compound	symmetry	theory	shear modulus [GPa]	Young's modulus [GPa]
rhombohedral LuSc7O4	R3m	r2SCAN meta-GGA	31	85
rhombohedral PbCdF6	R-3	r2SCAN meta-GGA	14	33
rhombohedral LiMgBr3	R-3	r²SCAN+rVV10	15	39
rhombohedral W3TeO12	R-3	r²SCAN+U	100	203